DFT results

[vdW-DF2] U2O2Te (#139): magnetization M = 1.19 Bohr magnetons per atom
[DFT-LDA] PdNi4, film with its surfaces parallel to the (110) planes, around 8 Å thick, {210} surface in the parent cubic setting, substitutional Fe on the outermost Ni sites: magnetization M = 1.08 Bohr magnetons per atom
[r2SCAN+rVV10] Fe2Ir (#12), (001)-oriented surface, d_slab = 11.7 Å: magnetization M = 2.30 Bohr magnetons per atom
[r²SCAN] Hf2Co6B, film with its surfaces parallel to the (111) planes, around 9 Å in thickness, indices relative to the ordered structure's axes: magnetization M = 0.53 Bohr magnetons per atom